Calculated properties

* rutile TiO2 supercell (8 formula units) containing 2 oxygen vacancies and 2 Pb substituting for Ti, lowest-energy arrangement identified, zero stress, space group Cm (No. 8), axes of the ideal rutile cell with a ≤ b: LDA (remark: the same calculation in PBEsol on the r2SCAN+rVV10 structure missed its lab check; the rutile cell is probably only metastable; the rutile cell is partly reconstructed) optical dielectric constant ε_opt (E ∥ a) 7.15, relative permittivity at optical frequencies for E ∥ b 7.15, ε∞ along c 7.11
* TiO2 (structure type: anatase), (100) film at -1% biaxial strain, space group Imma, the ideal anatase cell's axes: PBEsol (remark: the same calculation in PBEsol on the r2SCAN+rVV10 structure missed its lab check) optical dielectric constant ε_opt (E ∥ a) 6.75, relative permittivity at optical frequencies for E ∥ b 6.97, ε∞ along c 6.25
* Ruddlesden-Popper Ca3Zr2O7, (001) film at 0% biaxial strain, space group Cmc21, the ideal Ruddlesden-Popper cell's axes a ≤ b: PBEsol (remark: the same calculation in PBEsol on the r2SCAN+rVV10 structure missed its lab check) optical dielectric constant ε_opt (E ∥ a) 4.40, relative permittivity at optical frequencies for E ∥ b 4.40, ε∞ along c 4.29
* perovskite SrTiO3 with 4 Sr replaced by Ba in a supercell of 8 formula units, one quasi-random cell, (111) film at +2% biaxial strain, space group Cc, pseudocubic axes a ≤ b ≤ c: PBEsol on r2SCAN+rVV10 geometries (remark: this method missed its lab check; for one orientation of the dopants) optical dielectric constant ε_opt (E ∥ a) 5.75, relative permittivity at optical frequencies for E ∥ b 5.78, ε∞ along c 5.78